We ran Boltzmann equation in r2SCAN+rVV10 on trigonal MgCd2As2 (space group P-3m1, #164) (temperature: 300) and found that its mean width of the phonons, as a share of their frequency, at 300 K by the Boltzmann equation in r2SCAN is 9.30 %.